At the PET-OMAD-S (machine-learned potential) level, Na4Br3Cl (Pm-3m) shows a volume of 25.2 Å³/atom.

At the r²SCAN+rVV10 level, GeSb2S4 (R-3m) (-1% biaxial strain in the (0001) plane) shows a volume of 22.3 Å³/atom.

At the PET-OMat-S (machine-learned potential) level, CPbSeSn (No. 160) (at 2 GPa) shows a volume of 25.9 Å³/atom.

According to GGA-PBE, NbRu4TaTi2 (No. 123) (+2.4% biaxial strain in the (001) plane) has a volume of 15.5 Å³/atom.

According to SevenNet-0 (machine-learned potential), HfO6Pb2Ru (No. 12) has a volume of 13.4 Å³/atom.

According to GFN1-xTB (tight binding), B5N6Sb (No. 155) has a volume of 10.2 Å³/atom.

According to PET-OMat-S (machine-learned potential), CoCuPt (No. 156) has a volume of 13.1 Å³/atom.

According to WC, Cd2SSe (No. 12) has a volume of 20.9 Å³/atom.

At the CHGNet 0.3.0 (machine-learned potential) level, LaO4RbTi (No. 107) (-2.4% biaxial strain in the (100) plane) shows a volume of 16.5 Å³/atom.

At the LDA level, Ga3Al2Sb5 (R3m) shows a volume of 28.0 Å³/atom.

According to r²SCAN, BeO4Te (No. 82) has a volume of 14.8 Å³/atom.

According to SevenNet-l3i5 (machine-learned potential), Si6TaTiV (No. 3) has a volume of 14.0 Å³/atom.